Computed values

otherwise unpassivated Si(001)-2×1 surface, band of the Si-Cl stretch of Cl bonded to Si (mixed with the motion of the slab's own bonds; one mode per cell) at the reacting site before the step Cl* + H* → HCl(g) (at neighbouring atoms of two dimers in one row (Si-Cl and Ge-H)), in-plane cell area of 2.4 nm²; r2SCAN+rVV10; mean length of the stretching bonds: 2.076 Å; Cartesian force constant between the bond's two atoms (along the bond): 13.5 eV/Å²
amorphous Si3N4 with 4.3 F and 4.3 NH per nm², band of the N-H stretch of hydrogen-bonded NH bonded to two Si (one mode per cell), 1.2 nm² cell; rev-vdW-DF2 (remark: one small patch, and a learned potential made the glass); mean length of the stretching bonds: 1.025 Å